First-principles data

[r²SCAN0] rhombohedral MgCdSe2 (R3m, No. 160): theoretical smallest direct gap = 3.449 eV
[LAK] rhombohedral KBiO2 (R-3m, No. 166): theoretical smallest direct gap = 2.281 eV